Computed values

## Ru(acac)3 adsorbed on Ru(0001) precovered with 5.7 CO per nm², 1.59 nm² cell, acac: acetylacetonate
r2SCAN+rVV10//rev-vdW-DF2 results
remark: the same calculation in rev-vdW-DF2 missed its lab check on clean surfaces
adsorption energy (negative if bound): -3.67 eV
change in adsorption energy from the clean surface (positive if weaker): 0.13 eV

## H₂O₂ on Cl-precovered Mo(110) (8.9 Cl/nm²), in-plane cell area 1.12 nm²
RPBE//rev-vdW-DF2 results
remark: the same calculation in rev-vdW-DF2 missed its lab check on clean surfaces; an adsorbed state may be short-lived; only a state on top of the layer, and a chemisorbed one may have been missed
adsorption energy (negative if bound): 0.13 eV